Simulation summary

SnZn$_{2}$Ti [No. 123] | r²SCAN-L | formation energy: -0.17 eV per atom
AlZnAsO [No. 29] | LDA | formation energy: -1.09 eV per atom
NiMoTiHf [No. 99] | LDA | formation energy: -0.28 eV per atom
TiW3B4 [Pmm2] | LAK (remark: doubtful: it includes the strain energy of another functional's geometry) | formation energy: -0.54 eV per atom
TiYN$_{2}$ [No. 166] | PET-OMat-S (machine-learned potential) | formation energy: -1.68 eV per atom
ordered In$_{0.2}$Ga$_{0.8}$Sb [No. 44] | LDA (remark: doubtful: it includes the strain energy of another functional's geometry) | formation energy: -0.13 eV per atom
TaLaN$_{2}$O [No. 46] | PBEsol | formation energy: -2.05 eV per atom
InMg$_{7}$ [No. 225] | LDA | formation energy: -0.04 eV per atom